{"compound": "K₃LuTa₂O₈", "space_group": "P-3m1", "method": "r2SCAN+D3(BJ)-ATM", "mean electron mass [m_e]": 0.53}
{"compound": "LaCuOSe (lanthanum copper oxyselenide)", "space_group": "P4/nmm", "method": "DD-RSH-CAM+SOC", "calculated band gap [eV]": 3.2, "lab value": "band gap 2.8 eV (ZrCuSiAs type)"}
{"compound": "Cs₃BO₃ (cesium orthoborate)", "space_group": "P6₃/m", "method": "r2SCAN", "density [g/cm³]": 3.656, "mean distance to the nearest neighbour [Å]": 2.049, "lattice constant a [Å]": 10.59, "lattice constant c [Å]": 4.276, "mean distance from the Cs site to its 3 nearest neighbours [Å]": 2.981}
{"compound": "LaOs₂Al₂B", "space_group": "P4/mmm", "method": "HSE06", "energy of formation [eV/atom]": -0.6}
{"compound": "LaCoSi", "space_group": "I4₁md", "method": "r2SCAN", "volume [Å³/atom]": 20}
{"compound": "Ti₄Ir₃RhSb₄", "space_group": "P-43m", "method": "PBEsol", "energy of formation [eV/atom]": -0.8}
{"compound": "TiRh3", "space_group": "Pm-3m", "system": "+1.5% uniaxial strain along [111]", "method": "PET-MAD-S 1.6 (machine-learned potential)", "remark": "without LO-TO splitting", "top optical phonon [cm-1]": 226}
{"compound": "Y₂Se₃ (yttrium sesquiselenide)", "space_group": "C2/m", "system": "biaxially strained by +3% in the (001) plane, cell otherwise fixed", "method": "PBEsol", "energy relative to the unstrained cell [meV/atom]": 15.99, "mean in-plane stress, positive in tension [GPa]": 2.876}